Simulation summary

(MeCp)Ir(COD)-based thermal ALD of Ir on the Ir(100) substrate with NH3 as the counter-reactant (doses: 10 Pa for 2 s then 100 Pa for 10 s, with 5 s purges, cod: 1,5-cyclooctadiene) was studied in a mean-field microkinetic model on r²SCAN+rVV10//rev-vdW-DF2 (worse than guessing on published processes) (remark: this model missed its lab check; the model has no sink for the precursor's carbon, so any that stays limits growth; no growth of Ir, with solid C favoured; that may be false, as this functional puts deposition too far uphill), where its net Ir atom uptake per ALD cycle at 100 °C equals 0.00 atoms/nm², its net Ir atom uptake per ALD cycle at 200 °C equals 0.00 atoms/nm² and its net Ir atom uptake per ALD cycle at 300 °C equals 0.00 atoms/nm².